Computed values

optB88-vdW//r²SCAN+rVV10 gives bis(2,4-dimethylpentadienyl)ruthenium adsorbed on a full inhibitor layer of bis(dimethylamino)dimethylsilane (bound by SiMe2(NMe2)2 + H* → SiC4H12N* + C2H7N; 2.1 per nm²), less one molecule per cell, on amorphous SiO2 with 4.1 OH per nm² (1.45 nm² cell) (remark: not checked against measurements; one patch of a glass that a learned potential made; the reference layer relaxed to a lower form; the slab has a lower form) a molecular ΔE_ads (negative for binding) of -1.08 eV. rev-vdW-DF2//r²SCAN+rVV10 predicts that (tert-butyl)(dimethylamino)dimethylsilane adsorbed on bare (0001) face of ruthenium (lateral cell area: 1.01 nm²) (remark: this method missed its lab check on desorption) has a molecular ΔE_ads (negative for binding) of -0.98 eV. ωB97M-V//r²SCAN+rVV10 predicts that tetrakis(dimethylamido)hafnium adsorbed on a full inhibitor layer of pyrrole (bound by pyrrole + OH* → C4H4N* + H2O; 3.3 per nm²), less one molecule per cell, on amorphous HfO2 with 6.7 OH per nm² (1.19 nm² cell) (remark: not checked against measurements; one patch of a glass that a learned potential made) has a molecular ΔE_ads (negative for binding) of -1.37 eV. r²SCAN+rVV10 gives MoO2Cl2 adsorbed on a full inhibitor layer of hexanethiol (bound by HexSH → C6H13S* + ½ H2; 5.6 per nm²), less one molecule per cell, on bare TiN(100) (1.78 nm² cell) (remark: not checked against measurements) a molecular ΔE_ads (negative for binding) of -3.37 eV. optB88-vdW//r²SCAN+rVV10 gives H2 adsorbed on Cu2O(100) with 5.6 bridging OH per nm² (a model of copper's native oxide), carrying the product of Ru(EtCp)2 → C14H17Ru* + H* (by C-H scission, and then H2O leaves to the gas, taking the surface's OH with it) (lateral cell area: 1.43 nm²) (remark: not checked against measurements; the precursor's own reaction is doubtful; the reference surface relaxed to a lower form) a molecular ΔE_ads (negative for binding) of -0.13 eV. rev-vdW-DF2//r²SCAN+rVV10 gives H2 adsorbed on a-Si3N4 (4.3 NH2/nm², 4.3 NH/nm²) after the reaction N-H* + MoOF4 → N-MoOF3* + HF (lateral cell area: 1.16 nm²) (remark: not checked against measurements; one patch of a glass that a learned potential made; the slab has a lower form) a molecular ΔE_ads (negative for binding) of -0.08 eV. rev-vdW-DF2//r²SCAN+rVV10 predicts that MoCl5 adsorbed on a full inhibitor layer of (dimethylamino)dimethyl(octyl)silane (bound by SiMe2(nOct)(NMe2) + H* → SiC10H23* + C2H7N; 2.7 per nm²), less one molecule per cell, on amorphous Al2O3 with 7.2 OH per nm² (1.11 nm² cell) (remark: not checked against measurements; energies may be too low, as the slab itself rearranged; it binds more strongly between the inhibitors; one patch of a glass that a learned potential made; the slab has a lower form) has a molecular ΔE_ads (negative for binding) of -0.75 eV. optB88-vdW//r²SCAN+rVV10 predicts that MoCl5 adsorbed on a full inhibitor layer of benzaldehyde (bound by benzaldehyde → C7H5O* + ½ H2; 2.0 per nm²) on bare (110) face of tungsten (lateral cell area: 1.48 nm²) (remark: not checked against measurements) has a molecular ΔE_ads (negative for binding) of -1.92 eV.